Simulation summary

CdHg2SeTe2 [P3m1], strained +3.6% in shear between [1-100] and [11-20] / GGA-PBE / energy difference ΔE with respect to the unstrained lattice 1.902 meV atom⁻¹ / σ_shear 0.528 GPa
La4CuAlO8 [C2/m], (010)-plane biaxial strain: +2.4%, cell clamped out of plane / MACE-MPA-0 (machine-learned potential) / energy difference ΔE with respect to the unstrained lattice 13.54 meV atom⁻¹ / average in-plane normal stress (+ tensile, − compressive) 6.200 GPa
LaIr3 [R-3m], biaxial ε_∥ = -1.6%, (0001) plane / PET-MAD-S 1.6 (machine-learned potential) / energy difference ΔE with respect to the unstrained lattice 7.917 meV atom⁻¹ / average in-plane normal stress (+ tensile, − compressive) -4.396 GPa
AlN, biaxial ε_∥ = +0.75%, (0001) plane / revPBE+D3(BJ) / energy difference ΔE with respect to the unstrained lattice 1.608 meV atom⁻¹ / average in-plane normal stress (+ tensile, − compressive) 3.374 GPa
InTe, nanosheet, ε_biax = +1% in plane / PET-OMat-S (machine-learned potential) / energy difference ΔE with respect to the unstrained lattice 1.344 meV atom⁻¹ / mean normal membrane stress (tension positive) 0.500 N/m
FeBr2, sheet, +2% biaxial strain in its plane / MACE-MPA-0 (machine-learned potential) / energy difference ΔE with respect to the unstrained lattice 4.196 meV atom⁻¹ / mean normal membrane stress (tension positive) 0.779 N/m
RuCoNi [Cm], biaxial ε_∥ = -1.2%, (100) plane / SevenNet-0 (machine-learned potential) / energy difference ΔE with respect to the unstrained lattice 1.884 meV atom⁻¹ / average in-plane normal stress (+ tensile, − compressive) -2.139 GPa
ordered In0.5Ga1.5O3 [Cm], biaxial ε_∥ = +4.5%, (001) plane / PBE+D3(BJ) / energy difference ΔE with respect to the unstrained lattice 37.70 meV atom⁻¹ / average in-plane normal stress (+ tensile, − compressive) 10.85 GPa
BaSrTi2O6 [I4mm], +4.5% uniaxial strain along [100], other dimensions held / PET-OMAD-S (machine-learned potential) / energy difference ΔE with respect to the unstrained lattice 22.77 meV atom⁻¹ / axial stress under uniaxial loading (tensile positive) 12.62 GPa
ordered Ga0.5Al0.5P [R3m], biaxial ε_∥ = -1.5%, (0001) plane / LDA / energy difference ΔE with respect to the unstrained lattice 5.575 meV atom⁻¹ / average in-plane normal stress (+ tensile, − compressive) -2.967 GPa
double perovskite LiSr2ReO6 [Fm-3m], +3% uniaxial strain along [111], other dimensions held / PET-MAD-S 1.6 (machine-learned potential) / energy difference ΔE with respect to the unstrained lattice 6.446 meV atom⁻¹ / axial stress under uniaxial loading (tensile positive) 5.528 GPa
TiSiO4 [P2], +3% uniaxial strain along [001], other dimensions held / r2SCAN+D3(BJ) / energy difference ΔE with respect to the unstrained lattice 2.196 meV atom⁻¹ / axial stress under uniaxial loading (tensile positive) 1.618 GPa
InTaAs2Cl2 [Pm], biaxial ε_∥ = +1.6%, (001) plane / PBE+D3(BJ) / energy difference ΔE with respect to the unstrained lattice 1.912 meV atom⁻¹ / average in-plane normal stress (+ tensile, − compressive) 0.793 GPa
antifluorite Li2Te, uniaxially strained by +2.25% along [001] / PBEsol+D3(BJ) / energy difference ΔE with respect to the unstrained lattice 1.307 meV atom⁻¹ / axial stress under uniaxial loading (tensile positive) 0.878 GPa
HfZr2TiO8 [C222], +3% biaxial strain in the (001) plane, other dimensions held / PET-OMAD-S (machine-learned potential) / energy difference ΔE with respect to the unstrained lattice 26.72 meV atom⁻¹ / average in-plane normal stress (+ tensile, − compressive) 10.17 GPa
ordered In0.75Ga0.25N [P3m1], biaxial ε_∥ = -2%, (0001) plane / CHGNet 0.3.0 (machine-learned potential) / energy difference ΔE with respect to the unstrained lattice 6.213 meV atom⁻¹ / average in-plane normal stress (+ tensile, − compressive) -3.292 GPa
TaTiC2 [R-3m], uniaxially strained by +1.2% along [1-100] / PET-OMAD-S (machine-learned potential) / energy difference ΔE with respect to the unstrained lattice 1.674 meV atom⁻¹ / axial stress under uniaxial loading (tensile positive) 4.295 GPa
Janus SnSSe, biaxial ε_∥ = -2.4%, (0001) plane / SevenNet-0+D3(BJ) (machine-learned potential) / energy difference ΔE with respect to the unstrained lattice 9.869 meV atom⁻¹ / average in-plane normal stress (+ tensile, − compressive) -2.926 GPa
Sr2TiNbO6 [P4/mmm], biaxial ε_∥ = -3%, (001) plane / PET-OMat-S (machine-learned potential) / energy difference ΔE with respect to the unstrained lattice 29.13 meV atom⁻¹ / average in-plane normal stress (+ tensile, − compressive) -12.83 GPa
PtNi3GeSi3 [Pm], uniaxially strained by -1% along [100] / MACE-MPA-0 (machine-learned potential) / energy difference ΔE with respect to the unstrained lattice 0.579 meV atom⁻¹ / axial stress under uniaxial loading (tensile positive) -1.401 GPa
ordered In0.8Al0.2P [R3m], biaxial ε_∥ = -2%, (0001) plane / PET-OMat-S (machine-learned potential) / energy difference ΔE with respect to the unstrained lattice 8.804 meV atom⁻¹ / average in-plane normal stress (+ tensile, − compressive) -2.880 GPa
CuInW2O8 [P2], uniaxial [001] strain of +2%, laterally clamped / GGA-PBE / energy difference ΔE with respect to the unstrained lattice 3.470 meV atom⁻¹ / axial stress under uniaxial loading (tensile positive) 4.510 GPa
RbLaS2 [R-3m], biaxial ε_∥ = -1.2%, (10-10) plane / GGA-PBEsol / energy difference ΔE with respect to the unstrained lattice 2.072 meV atom⁻¹ / average in-plane normal stress (+ tensile, − compressive) -0.945 GPa
Ti5CN4 [Immm], uniaxially strained by -1.6% along [001] / GFN1-xTB (tight binding) / energy difference ΔE with respect to the unstrained lattice 2.038 meV atom⁻¹ / axial stress under uniaxial loading (tensile positive) -4.794 GPa
ordered Zr0.5Ti0.5SnS4 [C2/m], biaxial ε_∥ = -2.4%, (001) plane / r²SCAN / energy difference ΔE with respect to the unstrained lattice 9.688 meV atom⁻¹ / average in-plane normal stress (+ tensile, − compressive) -2.858 GPa
PbO, nanosheet, ε_biax = +1.5% in plane / GGA-PBEsol / energy difference ΔE with respect to the unstrained lattice 2.430 meV atom⁻¹ / mean normal membrane stress (tension positive) 0.794 N/m
wurtzite MgS [P63mc], +1.6% biaxial strain in the (0001) plane, other dimensions held / GGA-PBEsol / energy difference ΔE with respect to the unstrained lattice 4.703 meV atom⁻¹ / average in-plane normal stress (+ tensile, − compressive) 2.038 GPa
In3GaN3As [Amm2], strained +4.5% in shear between [001] and [100] / GGA-PBEsol / energy difference ΔE with respect to the unstrained lattice 5.787 meV atom⁻¹ / σ_shear 2.420 GPa
D023 Pd3Tl, biaxial ε_∥ = +0.5%, (110) plane / MS2 / energy difference ΔE with respect to the unstrained lattice 0.472 meV atom⁻¹ / average in-plane normal stress (+ tensile, − compressive) 1.009 GPa
Pb2ZrTiO6 [R3m], -1% biaxial strain in the (0001) plane / MACE-MPA-0+D3(BJ) (machine-learned potential) / energy difference ΔE with respect to the unstrained lattice 2.376 meV atom⁻¹ / average in-plane normal stress (+ tensile, − compressive) -2.803 GPa
ordered Sc0.25Ga0.25Al0.5N [Pm], biaxial ε_∥ = -0.8%, (001) plane / PET-MAD-S 1.6 (machine-learned potential) / energy difference ΔE with respect to the unstrained lattice 1.501 meV atom⁻¹ / average in-plane normal stress (+ tensile, − compressive) -2.600 GPa
SrMnCoAs2 [I-4m2], +0.8% biaxial strain in the (001) plane / MACE-MPA-0 (machine-learned potential) / energy difference ΔE with respect to the unstrained lattice 0.622 meV atom⁻¹ / average in-plane normal stress (+ tensile, − compressive) 0.659 GPa